Calculated properties

According to r2SCAN, rhombohedral ordered ZnS₀.₄Se₀.₄Te₀.₂ (R3m) (remark: without LO-TO splitting) has a highest zone-center phonon frequency of 330 cm-1.
According to PBEsol+SOC, hexagonal Co2 In3 Nb3 (P6̄2m) has a density of states within about 0.2 eV of the Fermi level of 0.528 states/eV per atom, a largest spin moment on one atom of 0.831 μB and a largest orbital moment on one atom, in size of 0.045 μB.
At the optB88-vdW level, tetragonal As1 O5 Ta1 (P4/nmm) shows a volume of 13 Å³/atom.
According to r2SCANh+SOC, orthorhombic cesium lead tribromide (-1.2% uniaxial deformation along [100]) has a calculated band gap of 3.3 eV.